Computed values

r²SCAN gives wurtzite Ga₀.₇₅Sc₀.₂₅N doped with 2.08% Gd on the cation sites (cell and ions relaxed to zero stress, single Ga₃₅Sc₁₂GdN₄₈ SQS cell) (remark: not checked against measurements) a v_L along c at constant D of 7.19 km/s. HSE predicts that wurtzite ZnO with Cd on 25% of the cation sites (stress-free, one quasi-random Zn36Cd12O48 cell) (remark: not checked against measurements) has a v_L along c at constant D of 5.83 km/s. r²SCAN predicts that Li-substituted wurtzite ZnO, 8.33% on cation sites, with 4.17% of O sites vacant to compensate (cell and ions relaxed to zero stress, single Zn₄₄Li₄O₄₆ SQS cell) (remark: not checked against measurements) has a v_L along c at constant D of 6.22 km/s. GGA-PBEsol predicts that wurtzite Ga₀.₇₅Sc₀.₂₅N doped with 8.33% Lu on the cation sites (cell and ions relaxed to zero stress, single Ga₃₂Sc₁₂Lu₄N₄₈ SQS cell) (remark: not checked against measurements) has a v_L along c at constant D of 6.46 km/s. GGA-PBEsol gives Hf-doped wurtzite AlN with Hf on 6.25% of cation sites and charge-compensating vacancies on 2.08% of cation sites (film orientation (0001), +1% biaxial strain, Al₄₄Hf₃N₄₈ simulation cell, one quasi-random structure) (remark: not checked against measurements) a v_L along c at constant D of 9.04 km/s. DFT-LDA predicts that Si-doped wurtzite GaN with Si on 12.5% of cation sites and charge-compensating vacancies on 4.17% of cation sites (cell and ions relaxed to zero stress, single Ga₄₀Si₆N₄₈ SQS cell) (remark: not checked against measurements) has a v_L along c at constant D of 8.21 km/s. r²SCAN+rVV10 predicts that wurtzite AlN doped with 41.7% Sc on the cation sites (film orientation (0001), +2% biaxial strain, Al₂₈Sc₂₀N₄₈ simulation cell, one quasi-random structure) (remark: not checked against measurements) has a v_L along c at constant D of 8.11 km/s. GGA-PBEsol gives wurtzite AlN with 12.5% Be and 12.5% Ge on the cation sublattice (cell and ions relaxed to zero stress, single Al₃₆Be₆Ge₆N₄₈ SQS cell) a v_L along c at constant D of 10.14 km/s. r²SCAN gives wurtzite Al₀.₆₇Sc₀.₃₃N doped with 8.33% La on the cation sites (film orientation (0001), +3% biaxial strain, Al₂₈Sc₁₆La₄N₄₈ simulation cell, one quasi-random structure) (remark: not checked against measurements) a v_L along c at constant D of 7.81 km/s. DFT-LDA gives wurtzite AlN with 16.7% Zn and 16.7% Ti on the cation sublattice (film orientation (0001), -2% biaxial strain, Al₃₂Zn₈Ti₈N₄₈ simulation cell, one quasi-random structure) (remark: not checked against measurements) a v_L along c at constant D of 9.43 km/s. HSE predicts that wurtzite AlN doped with 8.33% Y on the cation sites (cell and ions relaxed to zero stress, single Al₄₄Y₄N₄₈ SQS cell) has a v_L along c at constant D of 10.09 km/s. r²SCAN predicts that wurtzite GaN with Gd on 8.33% of the cation sites ((0001) film at -1% biaxial strain, one quasi-random Ga44Gd4N48 cell) (remark: not checked against measurements) has a v_L along c at constant D of 7.43 km/s. r²SCAN predicts that wurtzite AlN with 2.08% Li and 4.17% Ti on the cation sublattice (cell and ions relaxed to zero stress, single Al₄₅Ti₂LiN₄₈ SQS cell) has a v_L along c at constant D of 10.71 km/s. HSE gives wurtzite GaN with Mg on 8.33% of the cation sites and Zr on 8.33% of the cation sites (stress-free, one quasi-random Ga40Mg4Zr4N48 cell) (remark: not checked against measurements) a v_L along c at constant D of 7.63 km/s. GGA-PBEsol predicts that wurtzite GaN with Sc on 33.3% of the cation sites (stress-free, one quasi-random Ga32Sc16N48 cell) (remark: not checked against measurements) has a v_L along c at constant D of 6.93 km/s. r²SCAN+rVV10 predicts that wurtzite ZnO with Cd on 25% of the cation sites ((0001) film at +2% biaxial strain, one quasi-random Zn36Cd12O48 cell) (remark: not checked against measurements) has a v_L along c at constant D of 5.46 km/s. DFT-LDA gives wurtzite ZnO with Be on 25% of the cation sites ((0001) film at +2% biaxial strain, one quasi-random Zn36Be12O48 cell) (remark: not checked against measurements) a v_L along c at constant D of 6.86 km/s. r²SCAN gives wurtzite GaN with 12.5% Zn and 12.5% Si on the cation sublattice (cell and ions relaxed to zero stress, single Ga₃₆Zn₆Si₆N₄₈ SQS cell) (remark: not checked against measurements) a v_L along c at constant D of 8.22 km/s. HSE predicts that Sc-substituted wurtzite GaN (41.7% of all cation sites) with substitution limited to every second c-plane cation layer (σ = 0, Ga₂₈Sc₂₀N₄₈ supercell) (remark: not checked against measurements) has a v_L along c at constant D of 7.26 km/s. r²SCAN gives wurtzite ZnO doped with 16.7% Be on the cation sites (cell and ions relaxed to zero stress, single Zn₄₀Be₈O₄₈ SQS cell) (remark: not checked against measurements) a v_L along c at constant D of 6.84 km/s. GGA-PBEsol predicts that wurtzite GaN with 6.25% Mg and 2.08% W on the cation sublattice (cell and ions relaxed to zero stress, single Ga₄₄Mg₃WN₄₈ SQS cell) (remark: not checked against measurements) has a v_L along c at constant D of 7.63 km/s. GGA-PBEsol predicts that wurtzite Al₀.₇₅Sc₀.₂₅N co-doped with Be on 2.08% of cation sites and O on 2.08% of anion sites (cell and ions relaxed to zero stress, single Al₃₅Sc₁₂BeN₄₇O SQS cell) has a v_L along c at constant D of 8.98 km/s. r²SCAN gives wurtzite AlN with Y on 16.7% of the cation sites (stress-free, one quasi-random Al40Y8N48 cell) a v_L along c at constant D of 9.29 km/s. r²SCAN+rVV10 gives wurtzite BeO doped with 4.17% Zn on the cation sites (cell and ions relaxed to zero stress, single Be₄₆Zn₂O₄₈ SQS cell) (remark: not checked against measurements) a v_L along c at constant D of 12.19 km/s.